{"compound": "magnesium zinc selenide MgZn3Se4", "space_group": "P-43m, cubic", "system": "Be substitutional on Zn (BeZn), chemically ordered alloy", "method": "DFT-HSE06", "shortest Be–Se separation, defect charge 0 [Å]": 2.28, "displacement of Be from the lattice site in charge state 0 [Å]": 0.01}